Computed values

[DFT-PBEsol] Ta₃Nb₃P₂N₄ [P1, no. 1] (remark: doubtful: it includes the strain energy of another functional's geometry): energy of mixing from TaNbP2 and TaNbN2 in the C2 structure = 309.0 meV/atom